With r2SCAN+rVV10, we obtain for a (001)-oriented surface of Ni6Cu5Al (space group Immm) (d_slab = 16.0 Å) a specific surface energy of 2.50 J/m2.